Calculated properties

crystal	case	functional	remark	result
aqueous cleavage of the Si-O bond of Si(OH)3-OSO2OH (a cluster model of SiO2 in sulfuric acid) by acid hydrolysis with H3O⁺	3 additional explicit H₂O, etchant at 1 mol L⁻¹, associative reaction path	PBE0-D3(BJ)/SMD//B3LYP-D4	this method missed its lab check; probably too high, as the hydronium must stay beside the bond	ΔG‡(25 °C, largest rise from reactants or any earlier minimum) 32.8 kJ/mol; log₁₀(k_TST/s⁻¹) per bond (25 °C, [etchant] = 1 M) 7.0
the aqueous cleavage of the Si-N bond of SiF3-NHSiH3 (a cluster model of silicon nitride) by F⁻ with NH4⁺	3 further explicit waters, etchant at 1 mol/L, its parts already together, associative path	r2SCAN-D4/SMD//B3LYP-D4	this method missed its lab check; ωB97M-V's Si-N barriers are far below those from measured etch rates	ΔG‡(25 °C, largest rise from reactants or any earlier minimum) 38.6 kJ/mol; log10(k_Eyring/s⁻¹) per bond at 25 °C with 1 mol/L pre-associated etchant 6.0
Si–N bond cleavage in Si(NH2)2(OH)-NHSiH3 (silicon nitride cluster model) via acid hydrolysis with aqueous H3O⁺	explicit solvation by 3 further H2O, 1 mol dm⁻³ etchant, associative mechanism as an alternative to the lowest route found	PBE0-D3(BJ)/SMD//B3LYP-D4	this method missed its lab check; ωB97M-V's Si-N barriers are far below those from measured etch rates	ΔG‡(25 °C, largest rise from reactants or any earlier minimum) 65.7 kJ/mol
Si–Si bond rupture in aqueous medium with HF as the etching species (silicon represented by the cluster Si(SiH3)2(OH)–SiH3)	no further explicit waters, etchant at 1 mol/L, direct path with no adduct	ωB97M-V/SMD//B3LYP-D4	this method missed its lab check	ΔG‡(25 °C, largest rise from reactants or any earlier minimum) 160.6 kJ/mol; log₁₀(k_TST/s⁻¹) per bond (25 °C, [etchant] = 1 M) -15.3; log10 of the dilute-limit bimolecular TST rate constant per bond in M⁻¹ s⁻¹ at 25 °C -15.3
the aqueous cleavage of the Si-O bond of Si(OH)3-OSn(OH)3 (a cluster model of a silicate of Sn) by HF2⁻	3 further explicit waters, etchant at 1 mol/L, an alternative to the lowest path found, associative path	PBE0-D3(BJ)/SMD//B3LYP-D4	this method missed its lab check; the metal has fewer neighbors than in many solids, so may react far more easily than its film; the metal may hold too few waters; forms with a further bridge, which can be much lower, were left out	ΔG‡(25 °C, largest rise from reactants or any earlier minimum) 51.2 kJ/mol
aqueous cleavage of the Si-Si bond of SiH(NH2)2-SiH3 (a cluster model of silicon-rich nitride) by OH⁻	3 additional explicit H₂O, etchant at 1 mol L⁻¹, associative reaction path	ωB97M-V/SMD//B3LYP-D4	this method missed its lab check	ΔG‡(25 °C, largest rise from reactants or any earlier minimum) 43.9 kJ/mol; log₁₀(k_TST/s⁻¹) per bond (25 °C, [etchant] = 1 M) 5.1; log10 of the dilute-limit bimolecular TST rate constant per bond in M⁻¹ s⁻¹ at 25 °C 5.1
splitting of the germanium–hydrogen bond of GeH(SiH3)(OH)–H (a cluster mimicking SiGe) by HF dissolved in water	3 additional explicit H₂O, etchant at 1 mol L⁻¹, associative reaction path	ωB97M-V/C-PCM//B3LYP-D4	this method missed its lab check; ωB97M-V's barriers for Ge and SiGe are far above those from measured etch rates	ΔG‡(25 °C, largest rise from reactants or any earlier minimum) 132.2 kJ/mol; log₁₀(k_TST/s⁻¹) per bond (25 °C, [etchant] = 1 M) -10.4
the aqueous cleavage of the Si-N bond of Si(NH2)3-NH2 (a cluster model of silicon nitride) by NH2O⁻	3 further explicit waters, etchant at 1 mol/L, associative path	LC-ωPBE-D3(BJ)/SMD//B3LYP-D4	this method missed its lab check; ωB97M-V's Si-N barriers are far below those from measured etch rates	ΔG‡(25 °C, largest rise from reactants or any earlier minimum) 58.3 kJ/mol; log₁₀(k_TST/s⁻¹) per bond (25 °C, [etchant] = 1 M) 2.6
OH⁻-induced rupture of the Si–H bond of SiHF2-H in aqueous media	explicit solvation by 3 further H2O, 1 mol dm⁻³ etchant, associative mechanism as an alternative to the lowest route found	ωB97M-V/SMD//B3LYP-D4	this method missed its lab check; rough, as a constrained structure stands in for a saddle	ΔG‡(25 °C, largest rise from reactants or any earlier minimum) 89.8 kJ/mol
aqueous cleavage of the Si-O bond of Si(OSi(OH)3)(OH)2-OSi(OH)3 (a cluster model of SiO2) by HF with H3O⁺	explicit solvation by 3 extra waters, 1 molar etchant in preassociated form, associative channel	PBE0-D3(BJ)/SMD//B3LYP-D4	this method missed its lab check	ΔG‡(25 °C, largest rise from reactants or any earlier minimum) 54.0 kJ/mol; log10(k_Eyring/s⁻¹) per bond at 25 °C with 1 mol/L pre-associated etchant 3.3
Si–H bond cleavage in SiH3-H by HF in aqueous solution	3 additional explicit H₂O, etchant at 1 mol L⁻¹, associative reaction path	PBE0-D3(BJ)/SMD//B3LYP-D4	this method missed its lab check	ΔG‡(25 °C, largest rise from reactants or any earlier minimum) 81.3 kJ/mol; log₁₀(k_TST/s⁻¹) per bond (25 °C, [etchant] = 1 M) -1.4
Si–N bond scission in Si(NH2)3-N(CH3)SiH3, a molecular model of SiCN, via acidic hydrolysis with H3O⁺ in water	explicit solvation by 3 further H2O, 1 mol dm⁻³ etchant, associative mechanism as an alternative to the lowest route found	PBE0-D3(BJ)/SMD//B3LYP-D4	this method missed its lab check; ωB97M-V's Si-N barriers are far below those from measured etch rates	ΔG‡(25 °C, largest rise from reactants or any earlier minimum) 64.0 kJ/mol
Si–O bond-breaking reaction with two HF in aqueous etching of SiO2, modeled by the Si(OH)2F-OSi(OH)3 cluster	explicit solvation by 3 extra waters, 1 molar etchant in preassociated form, associative channel	PBE0-D3(BJ)/SMD//B3LYP-D4	this method missed its lab check	ΔG‡(25 °C, largest rise from reactants or any earlier minimum) 41.3 kJ/mol; log10(k_Eyring/s⁻¹) per bond at 25 °C with 1 mol/L pre-associated etchant 5.6
aqueous cleavage of the Si-F bond of Si(OSiH3)2(OH)-F (a cluster model of fluorinated SiO2) by OH⁻	3 additional explicit H₂O, etchant at 1 mol L⁻¹, associative reaction path	PBE0-D3(BJ)/SMD//B3LYP-D4	this method missed its lab check	ΔG‡(25 °C, largest rise from reactants or any earlier minimum) 64.7 kJ/mol; log₁₀(k_TST/s⁻¹) per bond (25 °C, [etchant] = 1 M) 1.5
OH⁻-induced Si–Si cleavage of SiH2(OH)-SiH2OH in water (cluster model for Si)	explicit solvation by 3 further H2O, 1 mol dm⁻³ etchant, associative mechanism as an alternative to the lowest route found	ωB97M-V/C-PCM//B3LYP-D4	this method missed its lab check	ΔG‡(25 °C, largest rise from reactants or any earlier minimum) 49.0 kJ/mol
aqueous-phase Si–O bond cleavage by H2O, aided by H3PO4, in the SiO_xN_y model cluster Si(NHSiH3)2(OH)-OSiH3	3 additional explicit H₂O, etchant at 1 mol L⁻¹, associative reaction path	r2SCAN-D4/SMD//B3LYP-D4	this method missed its lab check	ΔG‡(25 °C, largest rise from reactants or any earlier minimum) 62.9 kJ/mol; log₁₀(k_TST/s⁻¹) per bond (25 °C, [etchant] = 1 M) 1.8